CuAgSi2N2O2 (Pm) | MACE-MPA-0 (machine-learned potential) | lowest zone-centre optic mode frequency (negative when imaginary) 39.74 cm^-1
CdMg4S4Se (R3m) | r2SCAN | harmonic mean of the directional hole effective masses 0.518 mₑ